First-principles data

compound  space group  functional  magnetic moment per atom [μ_B/atom]
AgPtRhO4  Imma  DFT-r2SCAN  0.00
Hf1 Te4  P4/mcc  r2SCAN+rVV10  0.00
Hg3 Mo2 Se12 W4  C2/m  r2SCAN+rVV10  0.00
Cd2 Ge1 P4 Sn1  I$\bar{4}$  r2SCANh  0.00
fluorite-type MnF$_{2}$  -  DFT-r2SCAN  0.00
K2LaS2  P-3m1  DFT-r2SCAN  0.00
B1 Co1 O3  R$\bar{3}$c  DFT-HSE06  0.00
Bi1 Br1 O2 Sr1  Pnma  HSE06+D3  0.00